Computed values

According to HSE06 + spin-orbit coupling, electrons in Cu2CdGeSe3S in Cm has a thermopower at 900 K for a doping level of 1e+18 cm⁻³ of -381 μV/K, a thermopower at 900 K for a doping level of 1e+19 cm⁻³ of -200 μV/K and a thermopower at 900 K for a doping level of 1e+20 cm⁻³ of -101 μV/K.
At the HSE06 + spin-orbit coupling level, electron carriers in monoclinic NaBaSbS3 in P21/c, no. 14 shows a thermopower at 900 K for a doping level of 1e+18 cm⁻³ of -671 μV/K, a thermopower at 900 K for a doping level of 1e+19 cm⁻³ of -473 μV/K, a thermopower at 900 K for a doping level of 1e+20 cm⁻³ of -276 μV/K and a thermopower at 900 K for a doping level of 1e+21 cm⁻³ of -94 μV/K.